DFT results

PBEsol predicts that the (010) surface of Ga3Al2N2P3 (Cm) (3.6 Å film) has a surface energy of 0.7 J/m². LDA gives a slab model of the (001) surface of VW (about 9 Å thick ({110} on the underlying cubic axes)) a vacuum work function of 5.0 eV. mTASK gives a substitutional arsenic impurity at the silicon site (As_{Si}) in TaIrSi (F-43m, #216) (1 in 16) (remark: doubtful: the moment doesn't fit the electron count, so bands are partly filled on this k-mesh) a cell spin magnetic moment of 0.756 Bohr magnetons and a maximum local spin moment of 0.052 Bohr magnetons. r2SCAN gives the (1 0 0) face of Hf2TiN (Immm, #71) (11.3 Å film) a surface energy of 2.6 J/m². TPSS gives Cd substituting for Nb (4-fold site) in Nb3Si2 (P4/mbm) (1 in 18) (remark: doubtful: it includes the strain energy of another functional's geometry) a substitutional energy of 1.4 eV. PBEsol gives a (101) film of Ti4PtZn (about 9 Å thick, with Mn for the outermost Ti) a vacuum work function of 3.9 eV. MS2 predicts that InAl4AsPSb3 (Cm, #8) (remark: doubtful: it includes the strain energy of another functional's geometry) has a ΔEf of -0.3 eV/atom. optB88-vdW predicts that the (11-20) surface of CaZnSbH (R-3m) (10.8 Å film) has an IP of 4.2 eV. HSE06 gives the (1 0 0) face of NaCd2InS4 (I-42m, #121) (9.0 Å film) an average nearest-neighbor distance ⟨dNN⟩ of 2.470 Å, a film thickness (nucleus to nucleus) of 9.016 Å and a separation of the closest pair of atoms of 2.385 Å. PBEsol predicts that a substitutional indium impurity at the zinc site (In_{Zn}) in Mg4Au2Zn (R-3m, #166) (1 in 7) has a DOS within ~0.4 eV of EF of 0.293 states/eV per atom. LDA gives the (100) surface of Sc5GaTe4 (I4/m) (9.1 Å film) (remark: doubtful) a vacuum work function of 3.4 eV. PBEsol gives a neutral vacant tantalum site (Va_{Ta}) (site 1 of 2) in Ti2CrTa3C6 (C2/m, #12) (24-atom cell) an average displacement of first-nearest-neighbor atoms away from the defect site of 0.042 Å and a maximum atomic displacement in the host lattice of 0.193 Å. r2SCAN gives KTl2F7 (Cmmm, #65) a ΔEf of -2.3 eV/atom. PBEsol gives a neutral vacant palladium site (Va_{Pd}) (next to 8 Pd and 4 Sr) in SrTiPd6 (P4/mmm, #123) (32-atom cell, from the pure elements) a defect formation enthalpy ΔHf of 0.6 eV. MACE-MPA-0 (machine-learned potential) gives Ti4Ta2CoNi (P4/mmm, #123) a mean atomic volume of 15 Å³ per atom. PET-OMat-S (machine-learned potential) gives SrPtSbAs (Amm2, #38) a bulk elastic modulus of 66 GPa. mBEEF gives the (1 0 0) face of ThCr2Si2-type SrCo2Si2 (5.8 Å film) (remark: doubtful: it includes the strain energy of another functional's geometry) a surface energy of 1.5 J/m². r2SCAN gives a neutral O vacancy (6-fold site) in a sheet of H2Cd2O3 (28-atom cell) an electron affinity (EA) of 1.5 eV. vdW-DF-cx gives a substitutional iodine impurity at the tellurium site (I_{Te}) in LiLuSTe (P3m1, #156) (1 in 9) (remark: doubtful) a cell spin magnetic moment of 0.223 Bohr magnetons and a maximum local spin moment of 0.019 Bohr magnetons. r2SCAN predicts that a substitutional lead impurity at the sodium site (Pb_{Na}) in NaVO2F2 (P21, #4) (1 in 4) has a length of lattice vector a of 6.419 Å, a b of 3.544 Å, a unit-cell edge length c of 7.218 Å, an average distance from the impurity site to the 6 nearest atoms of 2.460 Å and a per-atom volume change ΔV/V0 of 3.393 %. rSCAN predicts that ε-tantalum nitride (P-62m, #189) has a DOS within ~0.4 eV of EF of 0.101 states/eV per atom. PBEsol predicts that a substitutional iodine impurity at the chlorine site (I_{Cl}) (site 5 of 6) in FrBrCl3 (P1, #1) (1 in 18) has a substitutional energy of 0.3 eV. BEEF-vdW gives the (1 1 0) face of ZrNi2Sn (Fm-3m, #225) (8.8 Å film) a surface energy of 1.5 J/m². PBEsol gives the (110) surface of LaY3Ag2 (P4/mmm) (7.6 Å film) a computed energy band gap of 0.0 eV. r2SCAN gives a neutral Ir-on-Zn antisite (next to 4 Ir and 6 Zn) in SrIr4Zn8 (C2/m) (26-atom cell) an average displacement of first-nearest-neighbor atoms away from the defect site of -0.021 Å and a maximum atomic displacement in the host lattice of 0.098 Å. r2SCAN predicts that a (010) film of CaInBr3 (about 14 Å thick, with Li for the outermost In) has a computed Eg^dir of 3.852 eV. r²SCAN+D3(BJ) predicts that Hg substituting for In in AuInSn (F-43m) (1 in 8) has a substitutional energy of 0.4 eV. r2SCAN predicts that Zr3RuRh2 (P4/mmm) has a DOS within ~0.4 eV of EF of 0.756 states/eV per atom. HISS predicts that Y4CoAg (C2/c) has a computed energy band gap of 0.0 eV. PBEsol gives Cd4ZnS4Te (R3m, #160) a single-crystal elastic constant C44 of 13.69 GPa, a Poisson's ratio (Voigt–Reuss–Hill average) of 0.366, a longitudinal wave speed cL in a polycrystal of 3.956 km/s, a S-wave velocity of the polycrystalline material of 1.817 km/s and a Debye temperature from elastic constants of 207.7 K. PBEsol predicts that In substituting for As in Cu3AsS4 (P-43m) (1 in 4) has a substitutional energy of -1.2 eV. r²SCAN+rVV10+SOC predicts that the (0 0 1) face of Ta2WC3 (I4/mmm, #139) (13.2 Å film) has a DOS within ~0.2 eV of EF of 0.385 states/eV per atom.